compound  case  method  remark  isotropic ¹H HFCC [MHz]  smallest-magnitude principal value of the ¹H hyperfine tensor [MHz]  principal ¹H hyperfine coupling constant of intermediate magnitude [MHz]  ¹H A-tensor principal value (largest by absolute value) [MHz]
low-density amorphous structure of InGaZnO$_4$ at 4.75 grams per cubic centimetre  H atom (neighbours In at 2.28 Å (which has 5 O); nearest O at 1.90 and 2.48 Å) with the most spin in its sphere at an O vacancy holding two H (charge +1; as two H on metals; the missing O was bonded to 2 In and 1 Ga; nearest metals Ga at 1.7 Å, In at 2.0 Å, In at 2.4 Å, Ga at 3.3 Å and Zn at 3.9 Å)  HSE06 on r2SCAN geometries  a learned potential made the glass; the structure isn't a minimum in HSE06; this form is never the stable one in HSE06  1081  1075  1082  1085